DFT results

Within B3LYP-D4/C-PCM, the aqueous cleavage of the Si-H bond of Si(GeH3)(SiH3)(OH)-H (a cluster model of SiGe) by HF2⁻ (3 further explicit waters, etchant at 1 mol/L, associative path) (remark: this method missed its lab check) is found to have a Gibbs free energy rise ΔG (25 °C, between the two barrier-defining points of ωB97M-V) of 69.5 kJ/mol.
SiH₂ on O-precovered Ru(0001) (quarter monolayer, hcp hollows, 2×2 periodicity) (intact molecule, surface coverage 0.99 nm^-2) was studied in r²SCAN+rVV10 (remark: a bond of the surface opens), where its sum of the net atomic Bader charges over the adsorbate equals 1.12 e and its adsorption-induced work function change equals 0.07 eV.
The band of the antisymmetric C-H stretch of CH3 bonded to N (the higher in wavenumber of 2 such; 3 modes per cell) at the reacting site after the step O-H* + HfCp(NMe2)3 → O-Hf(C5H5)(NMe2)2* + HNMe2 on hydroxylated α-cristobalite SiO₂(101) (single silanols, 4.9 OH/nm²) (simulation cell of 1.6 nm²) was studied in r²SCAN+rVV10 (remark: the product may have lower forms), where its mean internuclear distance r of the bonds taking part in the stretch equals 1.092 Å and its Cartesian force constant of the bonded pair projected onto the bond axis equals 29.9 eV/Å².
Au on Si's site next to interstitial Si in diamond cubic Si in Fd-3m (charge -1, atom: Si with 1 Au at 2.33 Å and 6 Si at 2.52 to 2.61 Å, part of the defect) was studied in HSE06 ΔSCF on r²SCAN geometries (remark: such values missed their lab check; one k-point can split like atoms by about 0.3 eV; the frozen core may make Si's shifts 10 to 20% too large), where its Si 2p core-level shift relative to the perfect crystal equals -0.24 eV.
Within HSE06, a stack of HfO2/SiO2 on Si0.75Ge0.25(001) strained to Si (interface 4, the lower (001) face of Si0.75Ge0.25 against SiO2) (remark: one small model of the interface; the alloy is an ordered stand-in; this method missed its lab check) is found to have an energy by which the VBM of amorphous SiO₂ lies below the VBM of Si₀.₇₅Ge₀.₂₅ of 4.07 eV and a conduction band offset, EC(a-SiO₂) − EC(Si₀.₇₅Ge₀.₂₅) of 2.48 eV.
a neutral Rh atom interacting with a neutral Os atom in vacuum (lowest-energy electronic state found) was studied in scalar-relativistic r²SCAN, where its ΔE from the lowest to the next-lowest electronic configuration found at R = 0.4 Å equals 0.43 eV, its ΔE from the lowest to the next-lowest electronic configuration found at R = 0.45 Å equals 0.58 eV, its ΔE from the lowest to the next-lowest electronic configuration found at R = 0.5 Å equals 0.61 eV, its ΔE from the lowest to the next-lowest electronic configuration found at R = 0.6 Å equals 0.69 eV, its ΔE from the lowest to the next-lowest electronic configuration found at R = 0.7 Å equals 0.14 eV and its ΔE from the lowest to the next-lowest electronic configuration found at R = 0.8 Å equals 0.02 eV.
the gas-phase reaction Ta(NtBu)Br3 → Ta(NtBu)Br2 + Br was studied in r²SCAN-D4//PBE0-D3(BJ), where its bond dissociation enthalpy (BDE) at 298 K equals 412.4 kJ/mol.
An F atom (in F5W; bonded to W; F-W 1.91 Å; one of 3 alike) of reacted WF6 (split into F5W (on Si) and F (on Si)) on clean NiSi(010) slab (Miller indices referred to the Pnma cell with b shortest) (coverage = 0.89/nm2) was studied in RPBE ΔSCF on r²SCAN+rVV10 geometries (remark: its lab check passed, but had no case like this; the thin slab distorts; the surface is metastable, as it has a lower form; other products may be lower), where its F 1s core-level binding energy (CLBE, Fermi-level reference, aligned to one measured peak) equals 684.30 eV.
Within r2SCAN, Rh on Al's site in α-Al2O3 in R-3c (net spin 1 μB at charge -1 and 2 μB at charge -2) is found to have a ΔQ (-1/-2) of 1.93 amu^½ Å and a max. atomic displacement, -1/-2 of 0.15 Å.
Within r2SCAN, a defect pair of a N-on-O substitution and an O monovacancy (NO–VO) in bixbyite In₂O₃ in #206 (defect charge of +1) is found to have a Bader effective charge of an individual In atom at a distance of 3.1 Å from the defect center of 1.87 e, a Bader effective charge of an individual O atom at a distance of 3.2 Å from the defect center of -1.28 e, a Bader effective charge of an individual In atom at a distance of 3.3 Å from the defect center of 1.86 e, a Bader effective charge of an individual In atom at a distance of 3.4 Å from the defect center of 1.85 e, a Bader effective charge of an individual O atom at a distance of 3.9 Å from the defect center of -1.27 e and a Bader effective charge of an individual O atom at a distance of 4.2 Å from the defect center of -1.28 e.
Within scalar-relativistic LDA, a neutral Ca atom interacting with a neutral Sr atom in vacuum (lowest electronic state found, head-on collision, vs. center-of-mass energy) (remark: not checked against measurements) is found to have an apsis of the collision at 1 eV of 2.843 Å, an apsis of the collision at 3 eV of 2.187 Å, an apsis of the collision at 10 eV of 1.752 Å, an apsis of the collision at 30 eV of 1.422 Å, an apsis of the collision at 100 eV of 1.084 Å and an apsis of the collision at 300 eV of 0.814 Å.
A full inhibitor layer of aniline (bound by aniline → C6H6N* + H*) on bare amorphous HfO2 (1.19 nm² cell, 1.7 molecules per nm²) was studied in rev-vdW-DF2//r²SCAN+rVV10 (remark: r2SCAN+rVV10 missed its lab check on layers' densities and losses; one patch of a glass that a learned potential made), where its total reaction energy of the layer divided by its number of molecules equals -1.76 eV and its reaction energy for returning the most weakly bound molecule to the layer equals -2.15 eV.